{"formula": "Sr6RhGa2", "sg": "P-62m", "case": "(10-10) surface, 15.3 Å film", "xc": "r2SCAN+SOC", "remark": "doubtful: it includes the strain energy of another functional's geometry", "specific surface energy [J/m²]": 0.51}
{"formula": "(110)-oriented K2CuO2 surface", "sg": "I4/mmm", "case": "10.9 Å thick film", "xc": "LDA", "remark": "doubtful: it includes the strain energy of another functional's geometry", "specific surface energy [J/m²]": 0.44}
{"formula": "(100)-oriented SrRuSi3 surface", "sg": "I4mm", "case": "8.4 Å thick film", "xc": "HSE06", "remark": "doubtful: it includes the strain energy of another functional's geometry", "specific surface energy [J/m²]": 1.05}
{"formula": "(10-11)-oriented Sc4S surface", "sg": "R-3m", "case": "5.8 Å thick film", "xc": "r2SCAN", "remark": "doubtful: the cells may differ in a second way, such as a distortion that only some of them made, so their differences needn't come from the stated change", "specific surface energy [J/m²]": 0.96}
{"formula": "(001)-oriented HfNb2Ge surface", "sg": "Cmcm", "case": "4.1 Å thick film", "xc": "HSE06", "remark": "doubtful: it includes the strain energy of another functional's geometry", "specific surface energy [J/m²]": 2.37}
{"formula": "(101)-oriented Ta5Cu4Ge4 surface", "sg": "I4/m", "case": "10.3 Å thick film", "xc": "r2SCAN", "specific surface energy [J/m²]": 2.29}
{"formula": "(010)-oriented MoNiB2 surface", "sg": "P21/m", "case": "4.5 Å thick film", "xc": "r2SCAN+rVV10", "specific surface energy [J/m²]": 3.56}
{"formula": "(110)-oriented TaTcIrAl surface", "sg": "F-43m", "case": "6.5 Å thick film", "xc": "rev-vdW-DF2", "remark": "doubtful: it includes the strain energy of another functional's geometry", "specific surface energy [J/m²]": 2.90}
{"formula": "(100)-oriented AgCuS surface", "sg": "Pnma", "case": "4.0 Å thick film", "xc": "BLYP+D3", "remark": "doubtful: it includes the strain energy of another functional's geometry", "specific surface energy [J/m²]": 1.51}
{"formula": "(010)-oriented La4N2O3 surface", "sg": "C2/m", "case": "3.7 Å thick film", "xc": "LDA", "remark": "doubtful: it includes the strain energy of another functional's geometry", "specific surface energy [J/m²]": 0.96}
{"formula": "CaB2C2", "sg": "I4/mcm", "case": "(100) surface, 10.7 Å film", "xc": "HSE06", "specific surface energy [J/m²]": 2.43}
{"formula": "(100)-oriented TiGeO4 surface", "sg": "C2/m", "case": "14.0 Å thick film", "xc": "HSE06", "specific surface energy [J/m²]": 1.23}
{"formula": "HfZrB4", "sg": "P6/mmm", "case": "(11-20) surface, 7.9 Å film", "xc": "optB88-vdW", "remark": "doubtful: it includes the strain energy of another functional's geometry", "specific surface energy [J/m²]": 3.71}
{"formula": "(010)-oriented Sc2S3 surface", "sg": "C2/c", "case": "5.4 Å thick film", "xc": "PBEsol", "specific surface energy [J/m²]": 0.59}
{"formula": "(001)-oriented YNi2Zn surface", "sg": "Pmma", "case": "6.5 Å thick film", "xc": "r2SCAN+rVV10", "specific surface energy [J/m²]": 1.18}
{"formula": "Sc4TiIr5", "sg": "P4/mmm", "case": "(101) surface, 12.2 Å film", "xc": "LDA", "remark": "doubtful: it includes the strain energy of another functional's geometry", "specific surface energy [J/m²]": 2.66}
{"formula": "(110)-oriented ZrAu surface", "sg": "P4/mmm", "case": "10.7 Å thick film", "xc": "MACE-MPA-0 (machine-learned potential)", "specific surface energy [J/m²]": 1.36}
{"formula": "(001)-oriented Ra2GeO4 surface", "sg": "I4/mmm", "case": "20.0 Å thick film", "xc": "PET-MAD-S 1.6 (machine-learned potential)", "specific surface energy [J/m²]": 0.29}
{"formula": "(001)-oriented Ca2BN2F surface", "sg": "Pnma", "case": "5.0 Å thick film", "xc": "r2SCAN", "specific surface energy [J/m²]": 1.30}
{"formula": "(100)-oriented Ti2Ni2Al surface", "sg": "P4/mbm", "case": "10.1 Å thick film", "xc": "SevenNet-l3i5 (machine-learned potential)", "specific surface energy [J/m²]": 1.83}
{"formula": "BaH4O2Br2", "sg": "C2/c", "case": "(001) surface, 11.4 Å film", "xc": "PBEsol", "specific surface energy [J/m²]": 0.20}
{"formula": "YbNi2Si2", "sg": "I4/mmm", "case": "(100) surface, 7.8 Å film", "xc": "HSE06", "remark": "doubtful: it includes the strain energy of another functional's geometry", "specific surface energy [J/m²]": 1.45}
{"formula": "(010)-oriented Tl2PdClBr3 surface", "sg": "Amm2", "case": "10.1 Å thick film", "xc": "optB88-vdW", "remark": "doubtful: it includes the strain energy of another functional's geometry", "specific surface energy [J/m²]": 0.29}
{"formula": "(100)-oriented In2GaPSb2 surface", "sg": "I-4m2", "case": "8.7 Å thick film", "xc": "HSE06", "remark": "doubtful: it includes the strain energy of another functional's geometry", "specific surface energy [J/m²]": 0.48}
{"formula": "(010)-oriented Ge3SSeTe surface", "sg": "Cm", "case": "9.9 Å thick film", "xc": "PET-MAD-S 1.6 (machine-learned potential)", "specific surface energy [J/m²]": 0.37}
{"formula": "(010)-oriented Cd3Se2Te surface", "sg": "Cc", "case": "3.8 Å thick film", "xc": "r2SCAN", "specific surface energy [J/m²]": 0.26}
{"formula": "(110)-oriented Heusler ScNi2Ga surface", "case": "4.2 Å thick film", "xc": "BEEF-vdW", "remark": "doubtful: it includes the strain energy of another functional's geometry", "specific surface energy [J/m²]": 1.29}
{"formula": "(11-20)-oriented BaGaGeH surface", "sg": "P3m1", "case": "10.8 Å thick film", "xc": "MACE-MPA-0+D3(BJ) (machine-learned potential)", "specific surface energy [J/m²]": 0.86}
{"formula": "(100)-oriented YScGa surface", "sg": "P4/nmm", "case": "12.7 Å thick film", "xc": "PBEsol", "specific surface energy [J/m²]": 1.28}
{"formula": "(010)-oriented BaZnO2 surface", "sg": "Pna21", "case": "7.3 Å thick film", "xc": "r2SCAN", "specific surface energy [J/m²]": 0.59}
{"formula": "FrK2CrO4", "sg": "I-42m", "case": "(100) surface, 12.7 Å film", "xc": "r2SCAN", "specific surface energy [J/m²]": 0.36}
{"formula": "(10-10)-oriented MgAu4CuAl2 surface", "sg": "R-3m", "case": "6.4 Å thick film", "xc": "vdW-DF-cx", "remark": "doubtful: it includes the strain energy of another functional's geometry", "specific surface energy [J/m²]": 1.60}